{"compound": "GaB4O6N", "space_group": "F-43m, cubic", "system": "ISPIN = 1", "method": "r²SCAN+U", "calculated VBM–CBM gap [eV]": 5.80}
{"compound": "Pd3As2Se8", "space_group": "P-3m1, trigonal", "method": "HSE06", "calculated VBM–CBM gap [eV]": 1.03}
{"compound": "ScAlO3", "space_group": "R3m, rhombohedral", "method": "HSEsol", "calculated VBM–CBM gap [eV]": 5.92}
{"compound": "Rb2Na2Sn2Sb2BrCl", "space_group": "R3m, rhombohedral", "method": "HSE06+D3", "calculated VBM–CBM gap [eV]": 1.69}
{"compound": "Sr2MgTeO6", "space_group": "C2/m, monoclinic", "method": "r2SCAN", "calculated VBM–CBM gap [eV]": 3.53}
{"compound": "LiTaOF4", "space_group": "P4/n", "method": "r²SCANh", "calculated VBM–CBM gap [eV]": 6.30}
{"compound": "MgGe2Si2Se2", "space_group": "R-3m, rhombohedral", "method": "HSE06+D3", "calculated VBM–CBM gap [eV]": 1.43}
{"compound": "NaSH", "space_group": "P4/nmm, tetragonal", "method": "HSE06", "calculated VBM–CBM gap [eV]": 3.73}
{"compound": "ordered ZnI2.5Cl0.5", "space_group": "C2, monoclinic", "method": "r²SCANh", "calculated VBM–CBM gap [eV]": 2.87}
{"compound": "SrPa2O6", "space_group": "P-3m1", "method": "HSE06", "calculated VBM–CBM gap [eV]": 5.03}
{"compound": "AgCuO3", "space_group": "Cc, monoclinic", "method": "r2SCAN", "calculated VBM–CBM gap [eV]": 0.40}
{"compound": "LiW3Te3", "space_group": "P6_3/m, hexagonal", "method": "r²SCAN+rVV10", "calculated VBM–CBM gap [eV]": 0.00}
{"compound": "Ca3MoN3", "space_group": "P6_3/m, hexagonal", "method": "r2SCAN", "calculated VBM–CBM gap [eV]": 0.00}
{"compound": "Mg4Sn3GeN8", "space_group": "Pm, monoclinic", "method": "HSE06", "calculated VBM–CBM gap [eV]": 2.44}
{"compound": "Sr4PtAs2", "space_group": "I-42d", "method": "r2SCAN", "calculated VBM–CBM gap [eV]": 1.16}
{"compound": "V3O7", "space_group": "R3m, rhombohedral", "method": "r²SCAN+U", "calculated VBM–CBM gap [eV]": 0.99}
{"compound": "Na2N", "space_group": "Cmm2, orthorhombic", "method": "rev-vdW-DF2", "calculated VBM–CBM gap [eV]": 0.00}
{"compound": "TlCu3In6SiTe13", "space_group": "P1, triclinic", "method": "r²SCAN+rVV10", "calculated VBM–CBM gap [eV]": 1.03}
{"compound": "Sr4PdH3O3", "space_group": "I4mm, tetragonal", "method": "r²SCAN+rVV10", "calculated VBM–CBM gap [eV]": 0.00}
{"compound": "Cu2BeSiSe4", "space_group": "I-42m, tetragonal", "method": "HSE06", "calculated VBM–CBM gap [eV]": 1.71}
{"compound": "LaErSc2O6", "space_group": "Pmc2_1, orthorhombic", "method": "DD-RSH-CAM", "remark": "4f levels left out", "calculated VBM–CBM gap [eV]": 7.49}
{"compound": "RbGe", "space_group": "P-43n, cubic", "method": "HSE06", "calculated VBM–CBM gap [eV]": 1.68}
{"compound": "NbSI2", "space_group": "C2, monoclinic", "method": "HSE06", "calculated VBM–CBM gap [eV]": 1.34}
{"compound": "GaHf2TaO8", "space_group": "I-42m, tetragonal", "method": "DD-r²SCANH with spin-orbit coupling", "calculated VBM–CBM gap [eV]": 5.89}
{"compound": "In2SnMoS2", "space_group": "R-3m, rhombohedral", "method": "r²SCAN+rVV10", "calculated VBM–CBM gap [eV]": 0.00}
{"compound": "TbIn3F6", "space_group": "R3, rhombohedral", "method": "r2SCAN", "remark": "4f levels left out", "calculated VBM–CBM gap [eV]": 2.59}
{"compound": "CuGe2Si4As3", "space_group": "Imm2, orthorhombic", "method": "HSE06", "calculated VBM–CBM gap [eV]": 0.00}
{"compound": "BeGeAs2", "space_group": "Pmc21", "method": "an optimally tuned hybrid with spin-orbit coupling", "calculated VBM–CBM gap [eV]": 0.60}
{"compound": "AgAl2P5", "space_group": "I-42m, tetragonal", "method": "HSE06+D3", "calculated VBM–CBM gap [eV]": 1.53}
{"compound": "ordered GeTe0.5Se0.5", "space_group": "R3m, rhombohedral", "method": "HSE06", "calculated VBM–CBM gap [eV]": 0.74}
{"compound": "ZrSe3", "space_group": "P2_1/m, monoclinic", "method": "r²SCAN+rVV10", "calculated VBM–CBM gap [eV]": 0.61, "lab value": "optical gap = 1.25 eV (ZrSe3 type)"}
{"compound": "BiSbSe3S", "space_group": "Cm, monoclinic", "method": "HSE06", "calculated VBM–CBM gap [eV]": 1.34}